* clean Cu(111) vs. amorphous SiO2 with 4.1 OH/nm², initial uptake of (cyclopentadienyl)trimethoxohafnium after the inhibitor bis(dimethylamino)dimethylsilane (100 Pa; a full layer wherever it stays), precursor supplied at 10 Pa: transition-state theory on rev-vdW-DF2//r²SCAN+rVV10 (no better than guessing on published processes) (remark: this method missed its lab check on sticking probabilities; first steps on ideal surfaces, not a film's selectivity; one patch of a glass that a learned potential made; the limits are for a further step that takes 1 s or no time; the slab has a lower form; this approach missed its lab check on selectivity; uptake on SiO2 is rough) lower bound on log10 of the ratio of uptake rates, Cu(111) to SiO2, at 150 °C 4.8, lower bound on log10 of the ratio of uptake rates, Cu(111) to SiO2, at 250 °C 2.2, upper limit of log10(R_Cu(111)/R_SiO2) for uptake at 150 °C 6.0, upper limit of log10(R_Cu(111)/R_SiO2) for uptake at 250 °C 5.3